First-principles data

- clean TiO2 anatase (101), reaction MoO2Cl2 → MoO2Cl* + Cl* (dissociative adsorption), 1.16 nm² supercell: rev-vdW-DF2//r2SCAN+rVV10 (remark: r2SCAN+rVV10 missed its lab check on barriers; a lower path may exist) E_a (relative to the adsorbed state) 0.18 eV, effective energy barrier (largest climb from any state to any later state on the path) 0.18 eV